{"formula": "Rb2USe3", "sg": "C2/m", "xc": "r2SCAN+rVV10", "magnitude of the spin contribution to the uranium magnetic moment in the presence of SOC [μB]": 1.92}
{"formula": "RaV2O5", "sg": "Pmmn", "xc": "r2SCAN+U", "magnitude of the spin contribution to the vanadium magnetic moment in the presence of SOC [μB]": 0.71}
{"formula": "RbFe2AuCl8", "sg": "P-1", "xc": "r2SCAN+U+rVV10", "magnitude of the spin contribution to the iron magnetic moment in the presence of SOC [μB]": 3.87, "magnitude of the spin contribution to the chlorine magnetic moment in the presence of SOC [μB]": 0.14}
{"formula": "Ba2PuTiO6", "sg": "Fm-3m", "xc": "r2SCAN+U", "magnitude of the spin contribution to the plutonium magnetic moment in the presence of SOC [μB]": 3.35, "total spin moment (SOC included) [μB per formula unit]": 3.84}
{"formula": "KTl2NpBr6", "sg": "P2_1/c", "xc": "r2SCAN+U", "magnitude of the spin contribution to the neptunium magnetic moment in the presence of SOC [μB]": 3.65, "total spin moment (SOC included) [μB per formula unit]": 3.88}
{"formula": "KPdPuS3", "sg": "Cmcm", "xc": "DFT-r2SCAN", "magnitude of the spin contribution to the palladium magnetic moment in the presence of SOC [μB]": 0.52, "magnitude of the spin contribution to the plutonium magnetic moment in the presence of SOC [μB]": 3.90, "magnitude of the spin contribution to the sulfur magnetic moment in the presence of SOC [μB]": 0.19}
{"formula": "Rb4U3NpO12", "sg": "Im-3m", "xc": "r2SCAN+U", "magnitude of the spin contribution to the uranium magnetic moment in the presence of SOC [μB]": 0.87, "magnitude of the spin contribution to the neptunium magnetic moment in the presence of SOC [μB]": 1.76}
{"formula": "NiPt2", "sg": "I4_1/amd", "xc": "DFT-r2SCAN", "magnitude of the spin contribution to the nickel magnetic moment in the presence of SOC [μB]": 0.95, "total spin moment (SOC included) [μB per formula unit]": 1.43}
{"formula": "Fe6RhPt", "sg": "P4/mmm", "xc": "DFT-r2SCAN", "magnitude of the spin contribution to the rhodium magnetic moment in the presence of SOC [μB]": 1.01, "magnitude of the spin contribution to the platinum magnetic moment in the presence of SOC [μB]": 0.56, "total spin moment (SOC included) [μB per formula unit]": 19.08}
{"formula": "Hf3Zr3MnSn2", "sg": "P-62m", "xc": "DFT-r2SCAN", "magnitude of the spin contribution to the manganese magnetic moment in the presence of SOC [μB]": 2.58}
{"formula": "FeIrZn", "sg": "Cmcm", "xc": "DFT-r2SCAN", "magnitude of the spin contribution to the iron magnetic moment in the presence of SOC [μB]": 3.09}
{"formula": "Tl2EuP4O12", "sg": "I-4", "xc": "DFT-r2SCAN", "magnitude of the spin contribution to the europium magnetic moment in the presence of SOC [μB]": 6.70, "total spin moment (SOC included) [μB per formula unit]": 6.93}
{"formula": "NbFe4Au", "sg": "F-43m", "xc": "DFT-r2SCAN", "magnitude of the spin contribution to the niobium magnetic moment in the presence of SOC [μB]": 1.09, "magnitude of the spin contribution to the iron magnetic moment in the presence of SOC [μB]": 2.61, "total spin moment (SOC included) [μB per formula unit]": 8.59}
{"formula": "ThCo5", "sg": "P6/mmm", "xc": "DFT-r2SCAN", "magnitude of the spin contribution to the thorium magnetic moment in the presence of SOC [μB]": 0.29, "total spin moment (SOC included) [μB per formula unit]": 7.08}
{"formula": "Ni2Rh5Pt2", "sg": "C2/m", "xc": "DFT-r2SCAN", "magnitude of the spin contribution to the nickel magnetic moment in the presence of SOC [μB]": 1.01, "magnitude of the spin contribution to the rhodium magnetic moment in the presence of SOC [μB]": 0.65, "magnitude of the spin contribution to the platinum magnetic moment in the presence of SOC [μB]": 0.32, "total spin moment (SOC included) [μB per formula unit]": 5.65}
{"formula": "MgCoSn2V3(PO4)6", "sg": "P1", "xc": "r2SCAN+U", "magnitude of the spin contribution to the cobalt magnetic moment in the presence of SOC [μB]": 2.60, "total spin moment (SOC included) [μB per formula unit]": 8.00}